First-principles data

When the reaction [C4H9S]* + GaCl3 → Cl* + [C4H9S]GaCl2 at a full inhibitor layer of butanethiol (bound by BuSH → C4H9S* + ½ H2; 5.6 per nm²) on clean TiN (100) facet (supercell area of 1.78 nm²) is calculated with r2SCAN+rVV10 (remark: not checked against measurements; in the adsorbed product the ligand only bridges to the surface; other bonds change too; the reference layer relaxed to a lower form), the reaction energy to the adsorbed products, relative to the separated reactants is -0.49 eV.